Computed values

crystal; space group; system; theory; atomic volume [Å^3/atom]
HfCSi; Fdd2; at 1.5 GPa; PBE; 13.8